Calculations on the band of the C-H stretch of CH bonded to two C and Hf (10 modes per cell) at the reacting site before the step O-Hf(C5H5)2Cl* + H2O → O-Hf(C5H5)2(OH)* + HCl (earlier: HfCp2Cl2 binds at O-H and loses Cl as HCl) on hydroxylated α-cristobalite SiO₂(101) (single silanols, 4.9 OH/nm²) (1.6 nm² supercell) with r2SCAN+rVV10 (remark: not checked against measurements) yield an IR band intensity per simulation cell (electric field along the surface normal) of 15 km/mol.